Simulation summary

diffusion of self-interstitial Al in the plane of the Σ3 (112)/[1-10] symmetric tilt GB in RhAl (CsCl prototype) / r²SCAN (remark: not checked against measurements) / segregation energy referenced to the identical defect in bulk RhAl (negative values favor segregation) -3.16 eV